Simulation summary

formula & system & theory & remark & distance from C to its nearest bonded H neighbour [Å] & largest bonded C–H distance [Å] & bonded C–O distance [Å] & z − z(top heavy atom of the adsorbate-free surface) [Å] \\
\hline
amorphous HfO₂ bearing 6.7 OH groups per square nanometer & C atom (bonded to 3 H and O; one of 4 alike) of intact adsorbed Ti(OMe)4, coverage 0.84 per nm² & r²SCAN+rVV10 & one small patch, and a learned potential made the glass; a bond of the surface opens & 1.09 & 1.10 & 1.41 & -1.2 \\